Calculated properties

The (110) surface of AgCu7 in P4/mmm (5.5 Å film) was studied in DFT (PBEsol), where its E_surf equals 1.6 J m-2.